Compound & Symmetry & Case & Method & Mean binding energy of Na in the voids [eV per atom] & Mean voltage on filling with Na [V] & Swelling on filling with Na [%] \\
\hline
MnO2 & Fd-3m & element: Na & r2SCAN+U & 3.03 & 3.03 & 18.8 \\